Computed values

compound  space group  method  mean density of states in a window of roughly ±0.2 eV centred on E_F [states/eV per atom]  ⟨v_F⟩ [10⁵ m/s]
ScPtAu  I4mm  AM05  0.495  4.881